TaRh3Ge3 [P1, triclinic] | r2SCAN | magnetic moment per atom: 0.00 μB per atom
Sr4ZnO5 [Pnma, orthorhombic] | r2SCAN | crystal density: 5.06 g/cm³ | energy above the lowest-energy combination of other phases: 42 meV/atom | cohesive energy: 4.96 eV atom⁻¹
CuHfVO5 [C2/m, monoclinic] | r2SCAN | volume: 13.9 Å^3/atom
LiYCu2O4 [I4/mmm, tetragonal] | r2SCAN+U | calculated smallest direct band-gap energy E_g,dir: 1.53 eV